Computed values

Pb₂Mg₂S₃Se (R3̄m, #166); r2SCAN meta-GGA; formation energy: -1.10 eV per atom
VN (vanadium(III) nitride) (P6̄2m, #189); SevenNet-0 (machine-learned potential); formation energy: -0.85 eV per atom [lab value: VN (Fm-3m): formation enthalpy -52 kcal/mol, or -1.13 eV/atom (298 K)]
AuCuGa₂Te₂Se₂ (C2, #5); PET-MAD-S 1.6+D3(BJ) (machine-learned potential); formation energy: -0.35 eV per atom
CdBr3 (C2); r2SCAN meta-GGA (remark: doubtful: it relaxed to a cell whose proportions differ from the given one's by over 8%); formation energy: -0.88 eV per atom
Ge₄S₇O (P1, #1); HSE06 hybrid DFT; formation energy: -0.46 eV per atom
Cs₂NaInBr₃Cl₃ (Fmm2, #42); MACE-MPA-0 (machine-learned potential); formation energy: -1.67 eV per atom
ScNiSn (F4̄3m, #216); HSE06 hybrid DFT; formation energy: -0.68 eV per atom
WHfSi2 (Imm2); rMS-RPBEl; formation energy: -0.18 eV per atom